Calculated properties

orthorhombic Sc₂NiAs(010) surface (space group Amm2), 7.3 Å thin film
functional: r2SCAN meta-GGA
calculated VBM–CBM gap: 0.00 eV

orthorhombic RbAlS₂ (space group Ama2)
functional: HSE06 hybrid DFT
calculated VBM–CBM gap: 4.22 eV

La2Rh2Pd (space group P4/mbm), (101) surface, 5.1 Å film
functional: HSE06 hybrid DFT
calculated VBM–CBM gap: 0.00 eV

tetragonal Mg₄RhNi(100) surface (space group I422), 6.2 Å thin film
functional: r2SCAN meta-GGA
calculated VBM–CBM gap: 0.00 eV

CaNi₂Ga₂, slab cut parallel to the (100) plane, ~8 Å thick, outermost Ca replaced by Li
functional: HSE06 hybrid DFT
calculated VBM–CBM gap: 0.00 eV

V7Cr (space group I4/mmm), (100) surface, 6.2 Å film
functional: HSE06 hybrid DFT
calculated VBM–CBM gap: 0.00 eV

monoclinic Bi₂Sb₂S₃Te₃ (space group Pm)
functional: HSE06+D3(BJ)
calculated VBM–CBM gap: 0.63 eV

monoclinic Au₂As₂SeS (space group Pc)
functional: HSE06+D3
calculated VBM–CBM gap: 0.90 eV